Calculated properties

At the r2SCAN shifted to the HSE06 gap + spin-orbit coupling level, Cs3Ca2I7 in #139 shows an absorption threshold for vertical transitions at α = 1 μm⁻¹ of 4.93 eV, a calculated absorption onset energy minus bandgap of 0.38 eV, an absorption threshold for vertical transitions at α = 10 μm⁻¹ of 5.18 eV, an optical absorption coefficient for vertical transitions at a wavelength of 589 nm of 0.00 per μm and an ideal PCE at 0.5 μm absorber thickness (direct transitions only) of 0.0 %.
At the r2SCAN+rVV10 level, C13H11CuN3O5S in #1 shows a modulus of elasticity in shear of 5.3 GPa, a modulus of elasticity of 13.9 GPa, a Poisson coefficient of 0.32, a mass density of 1.81 g/cc, a modulus of hydrostatic compression of 12.1 GPa and a universal anisotropy of 1.3.